First-principles data

1. LaSb3Te6 (R3m): HSE06 with spin-orbit coupling uniaxial spin fraction at the CB edge (HSE06) 50 %, HSE06 spin-splitting energy ΔE at the CBM 163 meV, HSE06 band gap including spin-orbit coupling 0.11 eV, single-axis spin fraction at the valence band edge in HSE06 50 %, VBM spin splitting (HSE06) 114 meV, coefficient of the k-linear term in the valence-band-edge spin splitting calculated with HSE06 3.04 eV Å
2. AgBiO6Ti2 (R3, #146): HSE06 with spin-orbit coupling uniaxial spin fraction at the CB edge (HSE06) 50 %, HSE06 spin-splitting energy ΔE at the CBM 60 meV, HSE06 band gap including spin-orbit coupling 3.17 eV, single-axis spin fraction at the valence band edge in HSE06 83 %, VBM spin splitting (HSE06) 43 meV, coefficient of the k-linear term in the valence-band-edge spin splitting calculated with HSE06 0.17 eV Å
3. BiCl2O4YZr (I4mm, #107): HSE06 with spin-orbit coupling uniaxial spin fraction at the CB edge (HSE06) 50 %, HSE06 spin-splitting energy ΔE at the CBM 41 meV, HSE06 band gap including spin-orbit coupling 3.63 eV, VBM spin splitting (HSE06) 16 meV, coefficient of the k-linear term in the conduction-band-edge spin splitting calculated with HSE06 0.64 eV Å, overall single-axis fraction of the CBM spin texture (HSE06) 50 %
4. SrHfO3 (strontium hafnate) (P4mm, #99): HSE06 with spin-orbit coupling uniaxial spin fraction at the CB edge (HSE06) 50 %, overall single-axis fraction of the CBM spin texture (HSE06) 50 %, valley splitting Δv of the valence band edge at the HSE06 level 0.000 meV, direct–fundamental bandgap difference ΔEg in HSE06 with SOC 0.20 eV
5. Bi2Te3·4H2O (Cm, #8): HSE06 with spin-orbit coupling uniaxial spin fraction at the CB edge (HSE06) 61 %, HSE06 spin-splitting energy ΔE at the CBM 13 meV, HSE06 band gap including spin-orbit coupling 0.42 eV, VBM spin splitting (HSE06) 79 meV, coefficient of the k-linear term in the conduction-band-edge spin splitting calculated with HSE06 0.70 eV Å, overall single-axis fraction of the CBM spin texture (HSE06) 61 %